BP (space group F-43m), 90° Shockley partial, Burgers vector 1/6⟨112⟩, line along ⟨110⟩, glide plane (111), core structure: glide set, with the double-period reconstruction, dipole array with cores 16 Å apart by HSE06 on r2SCAN geometries (remark: this method missed its lab check) => highest filled level above the bulk valence band (over both cores, with a bulk gap of 1.96 eV) 0.22 eV, lowest empty level above the bulk valence band (over both cores, with a bulk gap of 1.96 eV) 1.48 eV